- AlN, Na replacing Al (Na_Al), charge -1, spin 1/2, about Cs symmetry, nucleus: Al with 4 N at 1.87 to 1.91 Å, 1.91 Å from the atom with the most spin: r2SCAN on HSE06 geometries (remark: the isotropic part lacks core polarization) ²⁷Al Fermi contact coupling A_iso -23.0 MHz, ²⁷Al anisotropic hyperfine constant b (A∥ = a + 2b) 0.80 MHz
- homogeneous gas reaction HfF4 + SiHCl → Hf(SiHClF)F3 (bond insertion): PW6B95-D3(BJ)//ωB97X-D3(BJ) (remark: the same calculation in ωB97M-V missed its lab check on activation energies) ΔHTS (298 K, singlet, step 2 of 2, vs. separated reactants) -82.9 kJ mol⁻¹
- alpha-quartz SiO2 (space group P3221), As on Si's site next to Hf on Si's site, charge 0, spin 1/2, about C1 symmetry, nucleus: O with 1 As at 1.72 Å and 1 Hf at 1.97 Å, 1.72 Å from the atom with the most spin: hybrid DFT (HSE06) (remark: this charge is never the stable one) ¹⁷O Fermi contact term -6.29 MHz, axial component of the ¹⁷O hyperfine tensor, (A∥ − A_iso)/2 -5.37 MHz, ¹⁷O NQCC -6.48 MHz, EFG asymmetry parameter η 0.14, site spin magnetisation (Voronoi-cell integration) 0.026 electrons, integrated s spin density inside the atomic PAW sphere 0.001 electrons
- amorphous phase of In-Ga-Zn-O with 3:2:1 cation stoichiometry, O atom (neighbours Ga at 1.83 Å (which has 4 O), Zn at 2.07 Å (5 O), In at 2.20 Å (6 O), Ga at 2.32 Å (5 O); 2.97 Å from the defect) at interstitial H (charge -1; as H on metal; nearest metals Ga at 1.6 Å, Ga at 2.9 Å, In at 3.0 Å, Zn at 3.5 Å and Ga at 3.5 Å): LAK ΔSCF on r2SCAN geometries (remark: not checked against measurements; a learned potential made the glass; usually not the lowest form at this charge; without the cell's charged background, about 0.2 eV higher per unit of positive charge) oxygen 1s core-level binding energy minus its mean value in the film without defects -0.17 eV
- reaction H2O* + O* → 2 OH* on Si-terminated NbSi2(10-12) precovered with 13.7 O per nm², A = 1.53 nm²: harmonic transition-state theory on rev-vdW-DF2 (remark: this method missed its lab check on clean surfaces' barriers; the surface itself rearranges; the layer has a lower arrangement that the search missed; the layer rearranges into a higher form than its reference, and a lower one may exist; may include a further rebuilding of the surface; the barrier may be too low, as DFT didn't follow the whole path) log10 of the backward rate constant in site⁻¹ s⁻¹ at 300 °C and unit coverages -12.7
- oxygen interstitial close to the amorphous HfO2/amorphous InGa3Zn2O8 interface, a-HfO2 at 0.0 Å from interface 2, charge state +2: 2 O, charge state -2: 2 Hf + 1 In + 1 Zn: hybrid DFT (HSE06) (remark: one site in one model; its depth differs with its charge; this method missed its lab check) Fermi contact coupling of 17O at the atom carrying the most spin, charge state +1 -54.7 MHz
- monoclinic ZrO2, Sr–Nb complex (Sr_Zr–Nb_Zr), charge -2, spin 1/2, about C1 symmetry, nucleus: O with 1 Nb at 1.94 Å, 1 Zr at 1.99 Å and 1 Sr at 2.29 Å, 1.94 Å from the atom with the most spin: DD-PBE0 on HSE06 geometries ¹⁷O Fermi contact term 2.28 MHz, axial component of the ¹⁷O hyperfine tensor, (A∥ − A_iso)/2 -1.89 MHz, ¹⁷O NQCC 2.38 MHz, site spin magnetisation (Voronoi-cell integration) 0.008 electrons
- otherwise clean adatom-terminated Ge(111)(2×2), reaction Br* + H* → HBr(g) (recombinative desorption) at an adatom and the nearest rest atom (Ge-Br and Ge-H), surface supercell of 1.66 nm²: rev-vdW-DF2//r2SCAN+rVV10 (remark: r2SCAN+rVV10 missed its lab check on barriers; no saddle was found) barrier height 1.32 eV
- alpha-Al2O3 (space group R-3c), Ge on Al's site next to Ge on Al's site, charge 0, atom: Ge with 6 O at 2.04 to 2.39 Å, part of the defect: r2SCAN ΔSCF (remark: such values missed their lab check) Ge 2p core-level binding energy shift relative to substitutional Ge on the Al site in charge state +1 -2.49 eV, Ge 2p BE shift due to initial-state effects, relative to the Ge-on-Al defect at q = +1 -2.39 eV, Ge 2p XPS shift due to final-state effects (referenced to germanium substituting for aluminum in the +1 charge state) -0.10 eV
- protonolysis reaction SnCl2(g) + PH3(g) → Sn(PH2)Cl(g) + HCl(g): transition-state theory with Eckart tunneling on ωB97M-V//ωB97X-D3(BJ) (remark: this method missed its lab check on rates) log₁₀ of the second-order rate constant (cm³ molecule⁻¹ s⁻¹) in the infinite-pressure limit at 100 °C -26.0, log₁₀ of the second-order rate constant (cm³ molecule⁻¹ s⁻¹) in the infinite-pressure limit at 200 °C -23.2, log₁₀ of the second-order rate constant (cm³ molecule⁻¹ s⁻¹) in the infinite-pressure limit at 300 °C -21.4, log₁₀ of the second-order rate constant (cm³ molecule⁻¹ s⁻¹) in the infinite-pressure limit at 400 °C -20.1
- GaAs, Zn–S complex (Zn_Ga–S_As), 0 charge state, C_3v configuration: RPBE at r2SCAN's lattice average distance between the defect S and its 3 neighbouring Ga atoms in a supercell of 64 lattice sites sampled at a single k-point 2.443 angstrom
- monoclinic HfO2, Sc–S complex (Sc_Hf–S_O), charge 0, spin 1/2, on the O site with 3 Hf at a mean 2.08 Å, about C1 symmetry, nucleus: O with 3 Hf at 2.08 to 2.15 Å, 2.99 Å from the atom with the most spin: DD-PBE0 on HSE06 geometries (remark: this charge is never the stable one) ¹⁷O Fermi contact term -7.20 MHz, axial component of the ¹⁷O hyperfine tensor, (A∥ − A_iso)/2 -4.22 MHz, ¹⁷O NQCC 1.80 MHz, site spin magnetisation (Voronoi-cell integration) 0.029 electrons
- gas-phase ligand exchange Ta(N(CH3)2)5 + Al(CH3)3 → Ta(N(CH3)2)4(CH3) + Al(N(CH3)2)(CH3)2: ωB97X-D3(BJ) reacting Ta-N bond length in reactant 1 2.02 angstrom, Ta–N Mayer bond order in the first reactant (reacting bond) 1.10, net charge on the Ta atom in reactant 1 by Hirshfeld partitioning 0.73 e, length of the reacting Al–C bond in the second reactant 1.96 angstrom, Mayer bond order of the reacting Al-C bond in the second reactant 1.05, net atomic charge of Al in the second reactant from Hirshfeld analysis 0.59 e
- 3C-SiC (space group F-43m), B–B complex (B_Si–B_C), 3C polytype, charge -1, spin 1/2, about C3v symmetry, nucleus: C with 1 B at 1.70 Å and 3 Si at 1.89 to 1.90 Å, 2.93 Å from the atom with the most spin, mean of 3 alike: DD-PBE0 on HSE06 geometries A_iso(¹³C) 12.2 MHz, b(¹³C) (where A∥ = a + 2b) 4.86 MHz, site spin magnetisation (Voronoi-cell integration) 0.045 electrons
- Ta (space group Im-3m), vacancy-mediated migration of Ga, Ta-site substitutional–vacancy pair, vacancy also on the Ta site: optB86b-vdW on r2SCAN geometries (remark: the same calculation in r2SCAN missed its lab check on differences between solutes) activation energy of diffusion with equilibrium vacancies 3.64 eV, extrinsic diffusion activation energy (fixed vacancy concentration) 0.45 eV
- Sc–O bond cleavage in Sc(OH)2(H2O)-OSc(OH)2(H2O) (a cluster model of Sc2O3) by HF together with H3O⁺ in aqueous solution, microsolvated by 3 additional H2O, c(preassociated etchant) = 1 mol/L, entering ligand first adds to the metal center: LC-ωPBE-D3(BJ)/SMD//B3LYP-D4 (remark: this method missed its lab check; the metal has fewer neighbors than in many solids, so may react far more easily than its film; the metal may hold too few waters; ωB97M-V's barriers on metals are below measured ones; forms with a further bridge, which can be much lower, were left out) ΔG‡(25 °C, largest rise from reactants or any earlier minimum) 48.6 kJ mol⁻¹, per-bond log10 TST rate (rate in s⁻¹) for 1 M preassociated etchant at T = 25 °C 4.3
- aqueous [La(SO4)(OH)(H2O)6] complex, distorted dodecahedral, singlet, ligand bound by 1 sulfuryl O; ligand, in any protonation state: sulfate: ωB97M-V/SMD//B3LYP-D4 with no outer waters highest occupied molecular orbital (HOMO) energy -9.886 eV, lowest virtual orbital energy εL (possibly a diffuse state) 0.395 eV, continuum solvation free energy ΔG_solv -411.6 kJ mol⁻¹, electric dipole moment (μ) 26.92 D
- cubic Dy2O3, Au on Dy's site, on the 24d site with 6 O neighbours at a mean 2.28 Å: hybrid DFT (HSE06) (remark: spin-orbit coupling matters here, and is left out; less sure for a partly filled d or f shell; the carriers may be the host's own; a charge may not be stable; the host's gap may be too narrow) transition level (2+/0) above Ev 1.13 eV, transition level (2+/0) below Ec 4.33 eV
- cubic diamond (C), C–Si complex (C_i–Si_C), charge +1, spin 1/2, about Cs symmetry, nucleus: C with 3 C at 1.30 to 1.40 Å, part of the defect, 1.3 Å from the atom with the most spin: hybrid DFT (HSE06) A_iso(¹³C) -20.5 MHz, b(¹³C) (where A∥ = a + 2b) -2.26 MHz, site spin magnetisation (Voronoi-cell integration) 0.005 electrons, integrated s spin density inside the atomic PAW sphere -0.003 electrons, p-projected spin magnetization within the atom's PAW sphere -0.006 electrons
- the gas-phase ligand exchange TiHCl3 + BH3 → TiH2Cl2 + BH2Cl: collision-limit rate theory on PBE0-D3(BJ)//ωB97X-D3(BJ) (remark: not checked against measurements; no saddle was found, and the real rate may be far lower; the pair may be trapped as a complex) upper-bound log₁₀[k∞(100 °C)/(cm³ molec⁻¹ s⁻¹)] -21.8, upper-bound log₁₀[k∞(200 °C)/(cm³ molec⁻¹ s⁻¹)] -18.9, upper-bound log₁₀[k∞(300 °C)/(cm³ molec⁻¹ s⁻¹)] -17.0, upper-bound log₁₀[k∞(400 °C)/(cm³ molec⁻¹ s⁻¹)] -15.6
- protonolysis reaction AlCl3(g) + CH3SH(g) → Al(CH3S)Cl2(g) + HCl(g): ωB97X-D3(BJ) entropy of reaction at 298 K and 1 bar -5.5 J/(mol K), ΔZPE_rxn -3.8 kJ mol⁻¹
- bare W(110), C atom (bonded to 3 C, and to W of the surface) of intact adsorbed (2,4-dimethylpentadienyl)(ethylcyclopentadienyl)ruthenium, coverage 0.88 per nm²: r2SCAN on r2SCAN+rVV10 geometries (remark: partly dissociated, with a bond stretched by over 18%) Bader charge on C in the ground state -0.16 e, Bader charge on C in the core-hole state, including the charge of the hole -1.05 e, Bader electrons gained by the adsorbate upon core-hole creation (overestimates the charge transfer) 0.84
- amorphous Ga2O3, Ga atom (bonded to 4 O; to 5 O without the defect; 2.37 Å from the defect) at an O vacancy (charge +2; the missing O was bonded to 4 Ga; nearest metals Ga at 2.1 Å, Ga at 2.1 Å, Ga at 2.3 Å, Ga at 2.4 Å and Ga at 3.1 Å): LAK on r2SCAN geometries (remark: such values missed their lab check; a learned potential made the glass) ⁷¹Ga quadrupolar coupling constant C_Q -11.3 MHz
- MgZnO2 (Pmc21) with Nb on 12.5% of the Mg sites (2.6×10²¹ cm⁻³), ordered alloy, periodic array of neutral dopants, at the undoped r2SCAN lattice, no spin-orbit coupling: HSE06 on r2SCAN geometries (remark: not checked against measurements; unreliable, as the coarse k-mesh may polarize the carriers falsely) minority-spin VBM minus majority-spin VBM 0.023 eV, conduction band edge spin splitting (minority minus majority) 0.084 eV